Crystal, Symmetry, System, Theory, Result, observed
BeGa2Te2, I41/amd, -, r2SCAN+rVV10, formation energy -0.29 eV per atom, -
L10 NiPd, -, (101) surface plane, r²SCAN, surface energy 1.51 J/m², -
Cd4TlBiAs4, P2/m, -, r2SCAN+rVV10, density 7.68 g/cm³; energy above competing phases 34 meV/atom; cohesive energy 2.34 eV/atom; states at Fermi level 0.05 per eV per atom, -
TaSi2, Fddd, no spin, r²SCAN, density 9.01 g/cm³; cohesive energy 6.19 eV/atom; states at Fermi level 0.231 per eV per atom, "TaSi2 (hexagonal, P6222): density 9.14 g/cm³ (theoretical density)"